First-principles data

* NbMn2Al (space group Fm-3m), on the lattice of NbRu2Al: LAK net magnetic moment 1.34 μB per atom
* cubic MnTi$_2$O$_4$, uniaxially strained by +1% along [110]: PBEsol net magnetic moment 0.53 μB per atom
* La$_2$MnAlO$_6$ (space group P4/mmm): LDA net magnetic moment 0.35 μB per atom
* Eu$_2$InAl$_3$ (space group R$\bar{3}$m): LDA net magnetic moment 2.31 μB per atom
* MnPtSb (space group F-43m): r2SCAN net magnetic moment 1.39 μB per atom [measured: saturation moment per atom = 1.33 μB (C1_b half-Heusler)]
* SrCoCrF$_7$ (space group C2): PBE+U net magnetic moment 0.00 μB per atom
* Co3Cu3Sn2 (space group Pmm2), +2.4% uniaxial strain along [100]: PBEsol net magnetic moment 0.32 μB per atom
* FeCo$_3$ (space group P4/mmm), biaxially strained by -1% in the (001) plane: rev-vdW-DF2 net magnetic moment 1.78 μB per atom